[r2SCAN+U] W6BaO18 (P6mm, no. 183): spin contribution to the total magnetic moment with SOC = 0.58 μB per formula unit
[r2SCAN+U+rVV10] Cu5PtCl12 (C2/m): spin contribution to the total magnetic moment with SOC = 3.00 μB per formula unit
[r2SCAN+U] V2Am5O12 (C2/m, no. 12): spin contribution to the total magnetic moment with SOC = 28.18 μB per formula unit
[r2SCAN+rVV10] Bi5Pt2Ba12 (C2/m, no. 12): spin contribution to the total magnetic moment with SOC = 0.97 μB per formula unit